Within PBEsol, diffusion of the Mo vacancy in bulk C11b MoSi2 (remark: not checked against measurements) is found to have a migration barrier Em of 5.62 eV.
an O vacancy holding one H in amorphous In-Ga oxide (In:Ga = 3:1) (mean over sites) was studied in HSE06 (relaxed in HSE06) (remark: a learned potential made the glass; not checked against measurements; leaves out levels buried in the valence band, so may be too shallow; some of its traps are shallow in r2SCAN, and may ionise in a larger cell), where its filled Kohn-Sham defect level relative to the conduction band minimum, charge -1 equals -0.68 eV.
Within RPBE//r²SCAN+rVV10, the reaction N2(g) → N2* (addition to dangling bonds; one N atom bonds to each site) at an atom of a step's edge and a top atom bonded to it (bare Si and bare C) on otherwise H-terminated 4H-SiC(0001̄) with bilayer steps (A = 2.62 nm² per surface cell) (remark: not checked against measurements) is found to have a ΔE_ads before reaction (negative if bound) of 0.11 eV and an overall reaction energy, from the separated reactants to the product of 1.30 eV.
Within DD-PBE0, fluorine incorporated in place of oxygen in an amorphous oxide of In, Ga and Zn in the atomic ratio 1:1:2 (at the oxygen site bound to gallium at 1.79 and 1.85 Å and to zinc at 1.94 Å before defect formation) (remark: a learned potential made the glass; not checked against measurements; one site in one model) is found to have a reaction energy Er for occupying the vacant O site from ½F₂ (charge state going from 0 to +1, electron chemical potential at the CBM, negative if downhill) of -3.36 eV and a reaction energy Er for occupying the vacant O site from ½F₂ (charge state going from +2 to +1, electron chemical potential at the CBM, negative if downhill) of -4.31 eV.
the reaction Ir(cod)Cp(g) + 5/11 (CH3)3CNH2(g) → Ir(s) + 1.795 cod(g) + 5/11 HCN(g) (cod: 1,5-cyclooctadiene) was studied in ωB97M-V with measured sublimation enthalpies (remark: this method missed its lab check), where its ΔH_rxn(298 K) equals 0.82 eV.
Within r2SCAN, Al substituting for Co at the coincidence interface of CoAl(110) with Si-terminated 3C-SiC(111) (1 antisite/0.90 nm², 8:11 surface-cell match, twist angle 12.4°, strain in SiC of 3.1% and -3.3%) (remark: not checked against measurements; an idealized interface, with no sites tried inside the SiC; the host has moments that may be an artifact; may not be fully relaxed; the interface was relaxed in a higher electronic state; includes a transfer of charge that parted faces wouldn't have) is found to have a free-surface segregation energy from a substitutional site in bulk CoAl (negative if bound) (antisite atom on the SiC fracture surface) of -2.16 eV.
Within HSE06-D3(BJ)//r²SCAN+rVV10, the etch step (*Ge)2(*GeH)Si(OH) + H2O(g) + H2O(g) → (*Ge)(*GeH)Si(OH)2 + *GeH + H2O(g) (H2O breaking the Si-Ge back bond, with a second H2O as the proton's relay) on Si0.5Ge0.5(100)-(2×1), with one H on each dimer atom (at the Si that starts bonded to O at 1.66, Ge at 2.39, Ge at 2.39 and Ge at 2.46 Å, whose 2.39 Å bond breaks, 1.22 nm² cell) (remark: its k-points omit Γ, so the gap may be too wide; one random arrangement of the alloy) is found to have a calculated initial thin-slab band gap including surface states of 2.03 eV, an E_HOMO (slab, before reaction, vs. vacuum) of -5.14 eV, an E_LUMO − E_vac of the slab before reaction of -3.10 eV, a calculated energy gap Eg of the thin slab with its surface states at the transition state of 1.85 eV, a calculated band gap Eg of the thin slab after reaction (surface states included, any gas-phase product removed) of 2.13 eV and a position of the slab's highest occupied electronic level after the step and loss of any gaseous product (vacuum level set to zero) of -5.17 eV.
Interstitial copper (Cuᵢ) in TaTiN₂ (I4₁/amd) (atomically ordered alloy) was studied in RPBE on r²SCAN geometries (remark: not checked against measurements), where its E_sol(Cu) vs. bulk Cu equals 7.24 eV.
Within r²SCAN with HSE06 band edges, a germanium dopant on a selenium site (Ge_Se) in zinc blende ZnSe (F4̄3m) (chemical potentials referenced to the elemental phases) (remark: not checked against measurements) is found to have a defect formation energy at mid-gap of 3.96 eV and a thermodynamically stable charge state at EF = E_VBM + Eg/2 of 0.00 e.
the reaction Ru(cymene)(chd)* → Ru(chd)* + cymene* on Ru(0001) precovered with 0.6 cymene per nm² (1.59 nm² cell, chd: 1,3-cyclohexadiene, cymene: p-cymene) was studied in harmonic transition-state theory on optB88-vdW//rev-vdW-DF2 (remark: the same calculation in rev-vdW-DF2 missed its lab check on clean surfaces' barriers; the barrier may be too high, as the path starts above the reactants' lowest state; may be too fast, as any rise to the separated fragments isn't counted), where its log10 of the forward rate coefficient in s⁻¹ at 200 °C equals 3.6, its log10 of the forward rate coefficient in s⁻¹ at 300 °C equals 5.2 and its log10 of the forward rate coefficient in s⁻¹ at 400 °C equals 6.4.
the W(C₆H₆)(CO)⁻ + CO⁺ ion-pair channel of gas-phase W(C₆H₆)(CO)₂ under electron impact was studied in ωB97M-V//ωB97X-D3(BJ) (remark: not checked against measurements; a ground state's spin is unsure), where its thermochemical threshold Eth(0 K) equals 15.63 eV.
Within r²SCAN-D4/SMD//B3LYP-D4, the Si-O hydrolysis step in acidic wet etching of low-k OSG (modeled by the Si(CH₃)₂F-OSiH₃ cluster) with aqueous H₃O⁺ (3 extra explicit H2O, [etchant] = 1 M, associative pathway) (remark: this method missed its lab check; the change with temperature is unreliable; probably too high, as the hydronium must stay beside the bond) is found to have a base-10 logarithm of the per-bond Eyring rate in s⁻¹ at 80 °C and an etchant concentration of 1 mol L⁻¹ of -2.8 and a base-10 logarithm of the per-bond Eyring rate in s⁻¹ at 160 °C and an etchant concentration of 1 mol L⁻¹ of -1.7.
Within r2SCAN, a freestanding (111) thin film (t = 1.12 nm) of AlRu (Pm3̄m) (13 atomic layers thick, Al-terminated top and bottom, current in the [12̄1] direction at 300 K) (remark: not checked against measurements) is found to have a G_ball/W (ΔEF = -0.2 eV) of 12.3 G₀/nm, a G_ball/W (ΔEF = -0.1 eV) of 11.2 G₀/nm, a G_ball/W (ΔEF = +0.1 eV) of 9.37 G₀/nm and a G_ball/W (ΔEF = +0.2 eV) of 7.43 G₀/nm.
A silicon dopant on a boron site (Si_B) in hexagonal BN was studied in DD-RSH-CAM, where its nearest-neighbour distance dNN of Si (neighbour: N), charge +1 equals 1.66 Å, its off-center distance of the Si dopant, charge state +1 equals 0.81 Å, its nearest-neighbour distance dNN of Si (neighbour: N), charge 0 equals 1.67 Å, its off-center distance of the Si dopant, charge state 0 equals 0.51 Å, its nearest-neighbour distance dNN of Si (neighbour: N), charge -1 equals 1.72 Å and its off-center distance of the Si dopant, charge state -1 equals 0.86 Å.
Within PBE0-D3(BJ)/SMD//B3LYP-D4, the aqueous cleavage of the Si-Si bond of Si(OSiH3)(SiH3)2-SiH3 (a cluster model of silicon under its native oxide) by F⁻ (3 extra explicit H2O, [etchant] = 1 M, associative pathway) (remark: this method missed its lab check; no saddle was found, so a constrained structure stands in for it) is found to have a Gibbs free energy ΔG at 25 °C of the second transition state, in which the Si–Si bond breaks, referenced to infinitely separated reactants of 81.5 kJ mol⁻¹.
A phosphorus dopant on a nitrogen site (P_N) in beta-Si₃N₄ (N Wyckoff site 6h, neutral charge state, P displaced from the site on relaxation, defect density 1 × 10²⁰ cm⁻³) was studied in r²SCAN + T-matrix and Boltzmann transport (remark: this method missed its lab check; may not be converged in the phonon mesh; this method makes the pure crystal's conductivity far too high), where its 300 K lattice thermal conductivity k⊥c equals 81.9 W/mK and its lattice contribution to the thermal conductivity in the c direction at 300 K equals 149 W/mK.